At the optB88-vdW//rev-vdW-DF2 level, the reaction Mo(CH2CHCH2)Cp(CO)2* + O* → Mo(CH2CHCH2)(CO)2* + cyclo[CH(O)CHCHCHCH]* on Mo(110) precovered with 4.6 O per nm² (1.75 nm² cell) (remark: the same calculation in rev-vdW-DF2 missed its lab check on clean surfaces' barriers; the barrier may be too low, as DFT didn't follow the whole path; DFT didn't follow the whole path) shows an activation barrier from the separately adsorbed reactants of 3.60 eV.

At the rev-vdW-DF2 level, cyclo[CCH2CHCHCCH2CHCH](ads) + O(ads) → cyclo[CCH2CHCHCCHCHCH](ads) + OH(ads) on Rh(100) (remark: this method missed its lab check; a lower path, on which other bonds change too, may exist) shows an activation barrier from the separately adsorbed reactants of 1.04 eV.

At the rev-vdW-DF2 level, cyclo[C(CH2)CCCHCH(O)](ads) + O(ads) → cyclo[C(CH)CCCHCH(O)](ads) + OH(ads) on Ir(100) (remark: this method missed its lab check) shows an activation barrier from the separately adsorbed reactants of 1.20 eV.

According to RPBE//rev-vdW-DF2, the reaction Ru(EtCp)(dmpd)* + O* → Ru(dmpd)* + cyclo[C(CH2CH3)(O)CHCHCHCH]* on Ru(10-15) precovered with 5.9 O per nm² (1.69 nm² cell, dmpd: 2,4-dimethylpentadienyl) (remark: the layer rearranges into a higher form than its reference, and a lower one may exist; the barrier may be far too high, as the path may not begin at the reactant's lowest pose; the search may have missed a lower arrangement of the layer; the barrier may be too low, as DFT didn't follow the whole path; DFT didn't follow the whole path; the saddle is mainly another motion than the bond's breaking) has an activation barrier from the separately adsorbed reactants of 4.07 eV.

At the rev-vdW-DF2 level, the reaction Hf(MeCp)(NH)* + H* → Hf(NH)* + MeCpH* on Hf/N-terminated HfN(100) (MeCpH: 1-methylcyclopentadiene) (remark: this method missed its lab check; the saddle is only one stage's, and another may be higher; a lower path, on which other bonds change too, may exist; DFT didn't follow the whole path) shows an activation barrier from the separately adsorbed reactants of 2.19 eV.